Simulation summary

With r²SCAN on HSE06 geometries, we obtain for the In_Si–V_Si center in diamond cubic silicon (space group Fd-3m) (charge -2, spin 1/2, about C2h symmetry, nucleus: Si with 4 Si at 2.36 to 2.38 Å, 3.94 Å from the atom with the most spin, mean of 4 alike) (remark: the isotropic part lacks core polarization) an isotropic ²⁹Si hyperfine coupling a of -10.9 MHz and an axial ²⁹Si hyperfine coupling b (A∥ = a + 2b) of -1.42 MHz.